Computed values

gas-phase reaction Zr(OMe)4(NCMe) → Zr(OMe)4 + MeCN, NCMe: acetonitrile by ωB97M-V//PBE0-D3(BJ) (remark: not checked against measurements) => free energy change ΔG for the reaction at 298 K, 1 bar -12 kJ/mol